Calculated properties

Mg2ZnO3 (P4/nmm), +3% strain applied along the [100] axis by HSE → theoretical band gap Eg 4.11 eV
Mg3ZnO4 (P4/nmm), -2.25% biaxial strain in the (001) plane, other dimensions held by GGA-PBEsol → energy relative to the unstrained structure 13.20 meV atom⁻¹, mean biaxial stress (tension positive) -10.29 GPa
BaSeS (Cmcm) by LDA → effective mass of electrons 0.66 m0
ScIrCoIn (F-43m) by r²SCAN (remark: without LO-TO splitting) → ω_max(Γ) 257 1/cm
CaWS4 (I41/a) by PET-MAD-S 1.6 (machine-learned potential) → elastic stiffness coefficient c44 16.07 GPa, Hill-averaged Poisson ratio 0.328, vL (polycrystal) 4.055 km s⁻¹, S-wave velocity of the polycrystalline material 2.050 km s⁻¹, elastic-constant Debye temperature TD 237.0 K
NbGa3 (I4/mmm), +1.6% [001] uniaxial strain, lateral dimensions fixed by r²SCAN → σ_uniaxial (tensile > 0) 4.163 GPa
TaTi5C3N3 (P4mm) by MS-B86bl → atomic volume 10.1 Å3/atom
NbTiMo4 (Cmmm) by r²SCAN → average DOS within approximately ±0.2 eV of the Fermi level 0.558 states/eV per atom
Sr2AlO4 (I4/mmm) by HSE12s → elastic stiffness coefficient c44 60.01 GPa, Hill-averaged Poisson ratio 0.276, vL (polycrystal) 6.543 km s⁻¹, S-wave velocity of the polycrystalline material 3.638 km s⁻¹, elastic-constant Debye temperature TD 517.4 K
RbSnInCl6 (P312) by optPBE-vdW → harmonic mean of the directional hole effective masses 3.598 m0
CuGeP2 (I-42d) by GGA-PBEsol → average DOS within approximately ±0.2 eV of the Fermi level 0.484 states/eV per atom, G_VRH 19.58 GPa, aggregate Young's modulus Y (VRH) 54.92 GPa, elastic stiffness coefficient c11 103.9 GPa, elastic stiffness coefficient c12 96.56 GPa, elastic stiffness coefficient c13 79.50 GPa
Zr3C2 (P-3m1) by r²SCAN → room-temperature resistivity 38.7 μΩ·cm